When Sm$_2$FeRh$_5$B$_2$ (P4/mbm, tetragonal) is calculated with r2SCAN meta-GGA, the shear modulus G is 69 GPa and the modulus of elasticity is 184 GPa. We ran r2SCAN meta-GGA on tetragonal SnPtCoMn (P4/nmm, No. 129) and found that its net magnetization is 1.36 μB/atom. We ran HSE06 hybrid DFT on rhombohedral AlZnAsS (R3m, No. 160) and found that its net magnetization is 0.00 μB/atom. We ran r2SCAN+rVV10 on monoclinic PtAg$_{2}$S$_{3}$ (C2/m, No. 12) and found that its bulk elastic modulus is 54 GPa. We ran the study of doping limits (r2SCAN+rVV10, against HSE06's band edges) on Cs4GeTe4 (P-43n) and found that its CBM energy minus n-type Fermi-level pinning energy is -0.06 eV. We ran r2SCAN meta-GGA on trigonal Ga$_{2}$Cu$_{3}$Ni$_{6}$Si (P-3m1, No. 164) and found that its computed E$_{gap}$ is 0.00 eV. When Lu2BiO2 (P-3m1) is calculated with r2SCAN+rVV10, the volume is 18.1 Å^3/atom. We ran r2SCAN meta-GGA on rhombohedral TaSc$_{3}$C$_{2}$ (R-3m, No. 166) and found that its volume is 16.3 Å^3/atom. We ran r2SCAN+U on Fe8Sb2O15 (R32) and found that its largest local moment is 3.96 Bohr magnetons, its saturation magnetization is 0.00 T and its ferromagnetic stabilization energy relative to the lowest competing magnetic order is -188 meV per magnetic atom. When the (0001) surface of Bi4SeS2 (R-3m) is calculated with RPBE, the E$_{ads}$(H) from RPBE is 0.84 eV, the E$_{ads}$ of OH (RPBE) is 1.03 eV and the RPBE adsorption energy of H relative to that of OH is -0.19 eV. When trigonal SrTa$_{2}$O$_{6}$ (strontium metatantalate) (P-31m, No. 162) is calculated with r2SCANh, the computed direct band gap is 5.85 eV, the theoretical density is 7.01 g/cm³ and the decomposition energy (negative if stable) is 35 meV/atom. Measurements on SrTa2O6 (orthorhombic, Pnma) find a band gap of 4.4 eV. We ran r2SCAN meta-GGA on the rhombohedral W$_{3}$AuMgN$_{5}$ (0001) surface (R3m, No. 160) and found that its surface energy γ is 1.56 J m-2. We ran an optimally tuned hybrid (PBE-based, with a spin-orbit correction) on monoclinic Os$_{3}$RuP$_{8}$ (P2/m, No. 10) and found that its computed band gap indirectness (E$_{dir}$ − E$_{g}$) from the optimally tuned hybrid is 0.27 eV. When CdTe (Pnnm) is calculated with HSE06 hybrid DFT, the computed E$_{gap}$ is 1.61 eV. In experiments on CdTe (phase not stated), the band gap is 1.44 eV (298 K, one of two polymorphs). We ran r2SCAN meta-GGA on cubic Rh$_{2}$Zr$_{3}$LiN (Fd-3m, No. 227) and found that its net magnetization is 0.00 μB/atom. When orthorhombic LiFeO$_{2}$ (lithium iron(III) oxide) (Pnma, No. 62) is calculated with r2SCAN+U, the net magnetization is 0.00 μB/atom. We ran r2SCAN meta-GGA on orthorhombic Au$_{5}$Ti$_{4}$C$_{3}$ (Pmmn, No. 59) and found that its volume is 14.0 Å^3/atom. When monoclinic MoAs$_{23}$Te$_{12}$Se$_{24}$ (Pm, No. 6) is calculated with r2SCAN+rVV10, the volume is 26.0 Å^3/atom. We ran r2SCAN meta-GGA on Y3MgN (Pm-3m) and found that its net magnetization is 0.00 μB/atom. We ran r2SCAN meta-GGA on the orthorhombic ZnNi$_{2}$La$_{2}$ (010) surface (Immm, No. 71) (non-spin-polarized) and found that its work function is 3.38 eV. We ran r2SCAN+rVV10 on the trigonal KNa$_{2}$InP$_{2}$O$_{8}$ (01-11) surface (P-3, No. 147) (remark: about 1.2 eV more on a face of like energy; a learned potential puts a cut that couldn't be used 0.07 J/m² lower) and found that its semilocal IP is 5.82 eV and its electron affinity E$_{ea}$ calculated with a semilocal XC functional is 1.31 eV. We ran r2SCAN meta-GGA on Ti2Nb5Ga3Al20 (Cmmm) and found that its net magnetization is 0.00 μB/atom. When trigonal Zr$_{5}$Cs$_{4}$O$_{12}$ (P-3m1, No. 164) is calculated with r2SCAN+rVV10, the bulk elastic modulus is 98 GPa. We ran r2SCAN meta-GGA on ScReC2 (R3m) and found that its theoretical density is 9.74 g/cm³, its decomposition energy (negative if stable) is 60 meV/atom, its atomization energy per atom is 7.09 eV per atom and its N(E$_{F}$) is 0.05 per eV per atom.